DFT results

Within r2SCAN meta-GGA, recoil-free γ-ray resonance absorption by antimony-121 in Ba2Cu3PtSb4 [No. 115] is found to have a mean isomer shift against InSb of 0.07 mm/s. Within r²SCAN+rVV10, recoil-free γ-ray resonance absorption by antimony-121 in Sb3Te6Y [No. 11] is found to have a mean isomer shift against InSb of -5.80 mm/s. Recoil-free γ-ray resonance absorption by antimony-121 in Hf2Sb3Zn [No. 115] was studied in r2SCAN meta-GGA, where its mean isomer shift against InSb equals 0.77 mm/s. The 121Sb Mössbauer spectrum of Ba3Mg2Sb4 [C2/m] was studied in r²SCAN+rVV10, where its mean isomer shift against InSb equals 0.88 mm/s. Recoil-free γ-ray resonance absorption by antimony-121 in AgAu5Sb6 [No. 12] was studied in r2SCAN meta-GGA, where its mean isomer shift against InSb equals -1.99 mm/s. Within r2SCAN meta-GGA, recoil-free γ-ray resonance absorption by antimony-121 in Sb5Zr3 [No. 118] is found to have a mean isomer shift against InSb of -0.17 mm/s. The 121Sb Mössbauer spectrum of Fe3NiSb12 [R-3] was studied in r2SCAN meta-GGA, where its mean isomer shift against InSb equals -0.77 mm/s. Within r2SCAN meta-GGA, recoil-free γ-ray resonance absorption by antimony-121 in Pd9Sb3Y2 [No. 15] is found to have a mean isomer shift against InSb of 2.43 mm/s. Recoil-free γ-ray resonance absorption by antimony-121 in BaSb3Sr [No. 52] was studied in r²SCAN+rVV10, where its mean isomer shift against InSb equals -0.99 mm/s. Recoil-free γ-ray resonance absorption by antimony-121 in BaPdSb3 [No. 63] was studied in r²SCAN+rVV10, where its mean isomer shift against InSb equals -1.41 mm/s. Recoil-free γ-ray resonance absorption by antimony-121 in Ca2MgNi4Sb3 [No. 115] was studied in r2SCAN meta-GGA, where its mean isomer shift against InSb equals 2.18 mm/s. Within r²SCAN+rVV10, recoil-free γ-ray resonance absorption by antimony-121 in Ba3Sb4 [No. 43] is found to have a mean isomer shift against InSb of -0.17 mm/s. Within r²SCAN+rVV10, the 121Sb Mössbauer spectrum of LaAuSb2 [P4/nmm] is found to have a mean isomer shift against InSb of -0.35 mm/s. Within r²SCAN+rVV10, recoil-free γ-ray resonance absorption by antimony-121 in Cs3Sb3Sn [No. 8] is found to have a mean isomer shift against InSb of -0.51 mm/s. The 121Sb Mössbauer spectrum of Ba2Ag3BiSb4 [P-4m2] was studied in r²SCAN+rVV10, where its mean isomer shift against InSb equals -0.73 mm/s. Within r2SCAN meta-GGA, recoil-free γ-ray resonance absorption by antimony-121 in Ba3CuO9Sb2 [No. 9] is found to have a mean isomer shift against InSb of 7.44 mm/s. Recoil-free γ-ray resonance absorption by antimony-121 in Sb4Y3Zr [No. 65] was studied in r²SCAN+rVV10, where its mean isomer shift against InSb equals 1.52 mm/s. The 121Sb Mössbauer spectrum of Sb3O4Cl [P2/c] was studied in r2SCAN meta-GGA, where its mean isomer shift against InSb equals -5.10 mm/s. Within r²SCAN+rVV10, recoil-free γ-ray resonance absorption by antimony-121 in Sb2Se [No. 1] is found to have a mean isomer shift against InSb of -3.20 mm/s. Recoil-free γ-ray resonance absorption by antimony-121 in ordered Zr0.5Ti1.5Sb [No. 26] was studied in r2SCAN meta-GGA, where its mean isomer shift against InSb equals 2.09 mm/s. Recoil-free γ-ray resonance absorption by antimony-121 in Pd4Sb3Sr2 [No. 64] was studied in r2SCAN meta-GGA, where its mean isomer shift against InSb equals 0.38 mm/s. Within r2SCAN meta-GGA, recoil-free γ-ray resonance absorption by antimony-121 in Pd4Sb4TiZr2 [No. 121] is found to have a mean isomer shift against InSb of 1.65 mm/s. Within r2SCAN meta-GGA, recoil-free γ-ray resonance absorption by antimony-121 in CoSb5Ti10 [No. 97] is found to have a mean isomer shift against InSb of 2.35 mm/s. Within r2SCAN meta-GGA, the 121Sb Mössbauer spectrum of Hf7Sb2As2 [Imm2] is found to have a mean isomer shift against InSb of 2.09 mm/s. Within r2SCAN meta-GGA, recoil-free γ-ray resonance absorption by antimony-121 in Co2NbSb2Sc [No. 31] is found to have a mean isomer shift against InSb of 2.84 mm/s. Recoil-free γ-ray resonance absorption by antimony-121 in SSb4Sc5 [No. 139] was studied in r2SCAN meta-GGA, where its mean isomer shift against InSb equals 1.32 mm/s. Recoil-free γ-ray resonance absorption by antimony-121 in HgLi3Sb4Sr2 [No. 115] was studied in r²SCAN+rVV10, where its mean isomer shift against InSb equals 0.04 mm/s. Within r2SCAN meta-GGA, the 121Sb Mössbauer spectrum of Ru9Zn7Sb8 [Fm-3m] is found to have a mean isomer shift against InSb of 1.59 mm/s. Recoil-free γ-ray resonance absorption by antimony-121 in Rh3Sb4Sr2Zn [No. 115] was studied in r2SCAN meta-GGA, where its mean isomer shift against InSb equals 1.38 mm/s. Within r²SCAN+rVV10, recoil-free γ-ray resonance absorption by antimony-121 in Ca2Sb4ScZr [No. 10] is found to have a mean isomer shift against InSb of 0.94 mm/s. Recoil-free γ-ray resonance absorption by antimony-121 in AgFeSb6 [No. 12] was studied in r²SCAN+rVV10, where its mean isomer shift against InSb equals -1.26 mm/s. Within r2SCAN meta-GGA, recoil-free γ-ray resonance absorption by antimony-121 in Ca2CuPt4Sb3 [No. 115] is found to have a mean isomer shift against InSb of 2.06 mm/s.